When Pt3Cu2 [P-3m1] is calculated with HSE06 hybrid DFT, the B0 is 215 GPa.

When TiV2Mo [Fm-3m] (on the lattice of TiNb2Mo) is calculated with LDA+SOC, the magnetic moment per atom is 0.00 μ_B/atom.